DFT results

[RPBE] tetragonal Hf₃Zr₃Os₄Hg₃ intermetallic (I4mm), (001) slab: RPBE-calculated hydrogen adsorption energy ΔE_H* = 0.31 eV
[RPBE] monoclinic Pd₅Tl intermetallic (C2/m), (001) slab, slab: large: RPBE-calculated hydrogen adsorption energy ΔE_H* = 0.01 eV, RPBE-calculated sulfur adsorption energy ΔE_S* = -0.12 eV, RPBE adsorption energy difference E_ads(H) − E_ads(S) = 0.13 eV
[RPBE] monoclinic Co₂GeAs₅(010) (C2/m), slab: large: RPBE-calculated hydrogen adsorption energy ΔE_H* = -0.06 eV, RPBE-calculated sulfur adsorption energy ΔE_S* = -0.14 eV, RPBE adsorption energy difference E_ads(H) − E_ads(S) = 0.08 eV
[RPBE] orthorhombic hafnium germanide (HfGe₂) (Cmcm), (131) slab: RPBE-calculated hydrogen adsorption energy ΔE_H* = -0.03 eV
[RPBE] tetragonal palladium platinum selenide (PdPtSe₂) (P4₂/mmc), (201) slab, slab: large: RPBE-calculated hydrogen adsorption energy ΔE_H* = -0.14 eV, RPBE-calculated sulfur adsorption energy ΔE_S* = 0.07 eV, RPBE adsorption energy difference E_ads(H) − E_ads(S) = -0.21 eV
[RPBE] PtSi2 (Fm-3m), (110) surface: RPBE-calculated hydrogen adsorption energy ΔE_H* = -0.35 eV
[RPBE] hexagonal NiCu₄Zn intermetallic (P6̄), (0001) slab (remark: relaxed again to a volume 8% larger than its try's): RPBE-calculated hydrogen adsorption energy ΔE_H* = -0.25 eV
[RPBE] orthorhombic nickel copper gallium germanide (Ni₈Cu₃Ga₄Ge₄) (Amm2), (001) slab, slab: large: RPBE-calculated hydrogen adsorption energy ΔE_H* = -0.27 eV, CH₃ adsorption energy (RPBE) = 0.95 eV, ΔE_H* − ΔE_CH₃* from RPBE = -1.23 eV
[RPBE] orthorhombic ruthenium rhodium germanide (Ru₇RhGe₁₂) (P2₁2₁2), (011) slab: RPBE-calculated hydrogen adsorption energy ΔE_H* = -0.20 eV, RPBE adsorption energy difference E_ads(H) − E_ads(S) = 0.68 eV
[RPBE] tetragonal Zr₈Ge₈Sb₂AsTe₅(001) (P4mm): RPBE-calculated hydrogen adsorption energy ΔE_H* = -0.26 eV
[RPBE] orthorhombic iridium platinum germanide (IrPtGe₂) (Pmn2₁), (101) slab, slab: large: RPBE-calculated hydrogen adsorption energy ΔE_H* = -0.16 eV, RPBE-calculated sulfur adsorption energy ΔE_S* = -0.44 eV, RPBE adsorption energy difference E_ads(H) − E_ads(S) = 0.29 eV
[RPBE] tetragonal Ti₃Mg₂O₂N₃(001) (I4/mmm), slab: large: RPBE-calculated hydrogen adsorption energy ΔE_H* = 0.50 eV
[RPBE] Ta2Si (I4/mcm), (001) surface, slab: large: RPBE-calculated hydrogen adsorption energy ΔE_H* = -0.96 eV
[RPBE] rhombohedral TlHf₂₁GeC₁₄Sb₁₃(0001) (R3), slab: large: RPBE-calculated hydrogen adsorption energy ΔE_H* = 0.16 eV, OH adsorption energy (RPBE) = 0.36 eV, ΔE_H* − ΔE_OH* from RPBE = -0.20 eV
[RPBE] D019 WCo3 (P63/mmc), (0001) surface: RPBE-calculated hydrogen adsorption energy ΔE_H* = -0.58 eV, RPBE-calculated nitrogen adsorption energy ΔE_N* = -0.69 eV, RPBE adsorption energy difference E_ads(H) − E_ads(N) = 0.11 eV
[RPBE] orthorhombic Tb₃Pd₃Ga₈ intermetallic (Cmcm), (010) slab: RPBE-calculated hydrogen adsorption energy ΔE_H* = -0.06 eV
[RPBE] monoclinic CoNi₉ intermetallic (P2₁), (001) slab: RPBE-calculated hydrogen adsorption energy ΔE_H* = -0.40 eV, OH adsorption energy (RPBE) = -0.13 eV, ΔE_H* − ΔE_OH* from RPBE = -0.27 eV
[RPBE] Mg4Rh7Ge6 (Im-3m), (111) surface: RPBE-calculated hydrogen adsorption energy ΔE_H* = -0.55 eV, OH adsorption energy (RPBE) = -0.31 eV, ΔE_H* − ΔE_OH* from RPBE = -0.24 eV
[RPBE] orthorhombic Ta₃Ru₅ intermetallic (Pbam), slab: large: RPBE-calculated hydrogen adsorption energy ΔE_H* = -0.77 eV
[RPBE] ScTi2N3 (I4/mmm), (110) surface, slab: large: RPBE-calculated hydrogen adsorption energy ΔE_H* = 0.34 eV
[RPBE] Z-phase TaCrN(001), slab: large: RPBE-calculated hydrogen adsorption energy ΔE_H* = -0.16 eV
[RPBE] PdPtInPb (Cmcm), (010) surface, slab: large: RPBE-calculated hydrogen adsorption energy ΔE_H* = -0.04 eV, RPBE-calculated sulfur adsorption energy ΔE_S* = -0.54 eV, RPBE adsorption energy difference E_ads(H) − E_ads(S) = 0.50 eV
[RPBE] triclinic Ni₃Al₂ intermetallic (P1̄), (001) slab: RPBE-calculated hydrogen adsorption energy ΔE_H* = -0.39 eV, OH adsorption energy (RPBE) = -0.42 eV, ΔE_H* − ΔE_OH* from RPBE = 0.04 eV
[RPBE] cubic niobium oxide (NbO) (Pm3̄m), (100) slab, slab: large: RPBE-calculated hydrogen adsorption energy ΔE_H* = -0.46 eV